First-principles data

[BEEF-vdW on rev-vdW-DF2 geometries] bare NiAl(110), ordered monolayer of the carboxylic acid C12H22O2 (R-COOH → RCOO* + ½ H2, R = undec-10-enyl), 3.46 molecules per nm², 2 per cell (remark: not checked against measurements): ΔE_rxn per molecule (vs uncoated surface + gas, negative if favourable) = -2.05 eV, work function of the unfunctionalized surface = 4.89 eV
[r2SCAN on HSE06 geometries] α-quartz GeO2 [P3121], substitutional F impurity at the O site neighboring a substitutional Hf impurity at the Ge site (F(O)–Hf(Ge)), charge 0, spin 1/2, about C1 symmetry, nucleus: O with 2 Ge at 1.74 to 1.75 Å, 1.75 Å from the atom with the most spin (remark: this charge is never the stable one; in a test radical the isotropic part was over 25% off the all-electron value): ¹⁷O isotropic hyperfine coupling constant = -37.3 MHz, A_dip(¹⁷O) (A∥ = A_iso + 2A_dip) = -14.7 MHz
[ωB97M-V//ωB97X-D3(BJ)] gaseous GeCl2(hfac), name: dichloro(hexafluoroacetylacetonato)germanium (remark: not checked against measurements): adiabatic IP = 7.42 eV
[ωB97X-D3(BJ)] the transition state of the gas-phase ligand exchange Cu(P(CH3)3)(acac) + SiH2Cl2 → Cu(P(CH3)3)Cl + SiH2ClOC(CH3)(CHC(CH3)(O)), singlet path; acac: acetylacetonate: magnitude of the imaginary wavenumber = 70 1/cm, Σq_Hirshfeld (atoms of reactant 1) = 0.36 e
[r2SCAN] amorphous In-Ga-Zn oxide (In:Ga:Zn = 1:4:1), Ga atom (bonded to 4 O; 3.72 Å from the defect) at an O vacancy holding one H (charge -1; as H on metal; the missing O was bonded to 1 In, 2 Ga and 1 Zn; nearest metals Ga at 1.7 Å, Zn at 2.1 Å, In at 2.3 Å, Ga at 2.6 Å and Ga at 3.4 Å) (remark: such values missed their lab check; a learned potential made the glass; metals trap two of the electrons, and in HSE06 such forms are almost never as stable as charge +1; includes a lasting rearrangement of the glass): C_Q(⁷¹Ga) = -18.6 MHz, ηQ = 0.69
[HSE06] monoclinic HfO2 [P21/c], substitutional W impurity at the Hf site neighboring an O monovacancy (W(Hf)–V(O)), charge 0, spin 1, on the O site with 4 Hf at a mean 2.20 Å, about C1 symmetry, nucleus: Hf with 6 O at 2.02 to 2.24 Å, 3.36 Å from the atom with the most spin: atomic spin population (Voronoi partitioning) = -0.012 electrons, site-projected net spin of s character (PAW sphere) = -0.001 electrons, Np↑ − Np↓ in the atom's PAW sphere = -0.001 electrons, d-projected spin magnetization within the atom's PAW sphere = -0.001 electrons
[PBEsol on r2SCAN geometries] an extra Ir atom in amorphous Ta2O5, Fermi level at mid-gap (remark: not checked against measurements; a learned potential made the glass): energetically favoured charge state = 3 e
[r2SCAN] TaSi2 [P6222], Re on Ta's site, rich limits set by the pure elements or spontaneous vacancies, ignoring other compounds (remark: not checked against measurements): dissolution energy of Re from bulk Re (Ta-rich) = 0.82 eV, dissolution energy of Re from bulk Re (Si-rich) = -0.56 eV
[DD-PBE0 on HSE06 geometries] β-Ga2O3 [C2/m], substitutional Li impurity at the Ga site neighboring the H interstitial (Li(Ga)–H(i)), charge 0, spin 1/2, on the Ga site with 4 O at a mean 1.84 Å, about C1 symmetry, nucleus: Ga with 6 O at 1.92 to 2.08 Å, 2.0 Å from the atom with the most spin (remark: the isotropic part lacks core polarization): gallium-69 contact hyperfine constant = -56.4 MHz, ⁶⁹Ga anisotropic hyperfine parameter b (A∥ = a + 2b) = -0.39 MHz
[RPBE] ZrO2 (zirconium oxide) [Pca21], polar orthorhombic structure, axes b < c < a, in shear on (001) along [100], other stresses relaxed (remark: the same calculation in r2SCAN missed its lab check; the functionals may not fail in the same way): ideal shear strength τ_max (first peak of true stress vs. strain) = 1.21 GPa
[r2SCAN] HfZrO4 (hafnium zirconium oxide) [Pc], substitutional C impurity at the O site neighboring an O monovacancy (C(O)–V(O)), polar orthorhombic phase, Hf and Zr in alternate (001) planes, charge +2, at a 3-fold site of O, C1 symmetry, atom: the defect's C, with 1 O, 1 Zr and 2 Hf as neighbours: maximum eigenvalue of the atom's 3×3 on-site Hessian block (all other atoms frozen) = 27.2 eV/Å², on-site force constant along the intermediate principal axis (all other atoms fixed) = 11.2 eV/Å², on-site force constant along the softest direction (all other atoms fixed) = 7.44 eV/Å²
[r2SCAN+rVV10//rev-vdW-DF2] reaction Rh(hfac)(CO)2* → Rh(CO)2* + hfac* on Rh(111) precovered with 11.4 Al per nm², 1.57 nm² cell, hfac: hexafluoroacetylacetonate (remark: the same calculation in rev-vdW-DF2 missed its lab check on clean surfaces' barriers; the surface itself rearranges; it may split as it lands; the layer has a lower arrangement that the search missed; the search may have missed a lower arrangement of the layer; the slab's lower magnetic state isn't used): activation barrier relative to the adsorbed reactant = 0.52 eV
[r2SCAN+rVV10] (100) ScF3 at the fivefold site, ligand transfer F* + AlCl(CH3)2 → CH3* + AlFCl(CH3), which hands CH3 to a top Sc atom (originally bonded to 5 F; already with 2 CH3 in place of as many F), 1.62 nm² cell (remark: not checked against measurements): binding energy of the reactant on the surface before reaction (negative if bound) = -2.48 eV
[r2SCAN ΔSCF on HSE06 geometries] La-doped HfO2/SiO2 gate stack on Si(001), Hf atom (bonded to 5 O at 1.93 to 2.18 Å; 0.7 Å into the amorphous HfO2 from the SiO2/HfO2 interface nearest the channel's upper face) in a stack (remark: atoms' shifts narrowly missed their lab check; one small model of the interface; a final state kept from drawing electrons into an empty level; the frozen core made Hf's shifts 21% too large in test molecules): hafnium 4f binding energy minus its average over the interior of the amorphous HfO2 layer = 0.19 eV
[r2SCAN+rVV10 on r2SCAN geometries] bare β-Si3N4(10-10), recoil ejection of N from the surface, kick along the outward normal to the N atom, which has 3 N-Si bonds to the surface and lies 0.02 Å below the highest atom, 1.32 nm² cell at 0 K (remark: not checked against measurements): energy required to fully detach neutral N without re-optimisation of any atomic positions = 9.92 eV
[ωB97X-D3(BJ)] the transition state of the gas-phase ligand exchange RhCl(PF3)2 + SiH2I2 → RhI(PF3)2 + SiH2ClI, singlet path: r(Si–Cl) for the bond being formed = 2.28 Å, Mayer bond index for the forming Si-Cl bond = 0.71
[rev-vdW-DF2//r2SCAN+rVV10] H-covered Si0.5Ge0.5(100) surface (2×1, 1 H on each dimer atom), etch step (*Ge)(*Si)GeH2 + H(g) → (*Ge)GeH3 + *Si• (H• breaking the Ge-Si back bond, from the Ge side; once the site has reacted with 1 H2), at a site with one Ge that starts bonded to H at 1.53, H at 1.54, Si at 2.39 and Ge at 2.43 Å, whose 2.39 Å bond breaks, 1.22 nm² cell (remark: not checked against measurements; one random arrangement of the alloy): product energy relative to the separated reactants = -1.06 eV
[rev-vdW-DF2] bare GaN(10-10), ordered monolayer of the thiol C6H6S (R-SH → RS* + H*, R = phenyl, H* on a surface anion), 2.43 molecules per nm², 2 per cell (remark: not checked against measurements): ΔE_rxn per molecule (vs uncoated surface + gas, negative if favourable) = -3.21 eV, reaction energy per unit area relative to the uncoated surface and gas-phase molecules (negative = favorable) = -7.8 eV/nm²
[r2SCAN on r2SCAN+rVV10 geometries] hydroxyl-terminated wurtzite ZnO(0001) with bridging OH at a surface density of 5.6 nm⁻², reacted AlEt3 (split into C4H10Al (on O) and C2H5 (on Zn)), coverage 0.92 per nm² (remark: the slab has an unscreened polarization field; other products may be lower): ΔE_vac relative to the adsorbate-free surface = 1.38 eV
[r2SCAN] MgO (magnesium oxide), substitutional Ga impurity at the Mg site neighboring a substitutional N impurity at the O site (Ga(Mg)–N(O)), in its lowest form at each charge (remark: the pair may not be bound; not checked against measurements): relaxation volume in charge state +2 with the Fermi level at the valence band maximum = 5.2 Å³, defect relaxation volume in charge state +2 at EF = E_CBM = 24.8 Å³
[HSE06 on r2SCAN geometries] amorphous In-Ga-Zn oxide (In:Ga:Zn = 1:2:1), O atom (bonded to 2 Ga and 1 Zn; 3.45 Å from the defect) at an O vacancy holding two H (charge 0; as two H on metals; the missing O was bonded to 2 Ga and 1 Zn; nearest metals Ga at 1.7 Å, Zn at 2.6 Å, Ga at 2.6 Å, Ga at 3.1 Å and Ga at 3.1 Å) (remark: such values missed their lab check; a learned potential made the glass; includes a lasting rearrangement of the glass): ¹⁷O quadrupolar coupling constant C_Q = 5.85 MHz
[r2SCAN molecular dynamics] OH-bearing amorphous SiO2 in reconstructed form, with HF added at 5.5 per nm², recoil ejection of SiF3 from the surface, kick along the outward normal to the group SiF3 as a whole, which has 2 Si-O bonds to the surface and whose Si lies 1.77 Å below the highest atom, 1.45 nm² cell at 0 K (remark: not checked against measurements; a learned potential made the glass): kinetic energy left in the outward centre-of-mass motion of SiF3 once free of the surface, estimated for a recoil of 23.74 eV = 4.34 eV, kinetic energy left in the outward centre-of-mass motion of SiF3 once free of the surface, estimated for a recoil of 24.99 eV = 6.62 eV
[HISS] an O vacancy near the interface of amorphous Al2O3 on monolayer WSe2, 3.8 Å into the amorphous Al2O3 from interface 2, at a site bonded to 3 Al (remark: one site in one model; one charge is only metastable; a nearby site is lower; a lower state of another sort isn't counted; not converged with the cell's size; a lower structure may be missing; the same calculation in HSE06 missed its lab check): trap level Et(+2/0) measured from EV of the WSe2 monolayer = 1.96 eV
[r2SCAN] amorphous In-Zn oxide (In:Zn = 1:3), Zn atom (bonded to 4 O; 2.92 Å from the defect) at interstitial H (charge -1; as a hydroxyl; nearest metals Zn at 2.5 Å, Zn at 2.6 Å, Zn at 2.7 Å, Zn at 2.7 Å and In at 2.9 Å) (remark: such values missed their lab check; a learned potential made the glass; it may ionize in a larger cell; metals trap two of the electrons, and in HSE06 such forms are almost never as stable as charge +1; includes a lasting rearrangement of the glass; the sign means little, as η is near 1): C_Q(⁶⁷Zn) = 22.5 MHz, ηQ = 0.95